At the DFT-PBE level, PtSn<sub>3</sub>S<sub>7</sub>Se [R3m, #160] (+0.5% uniaxial strain along [0001]) (remark: doubtful) shows an electron effective mass of 0.51 m_e.
At the DFT-PBE level, a sheet of Sb2Te3 shows an electron effective mass of 0.10 m_e.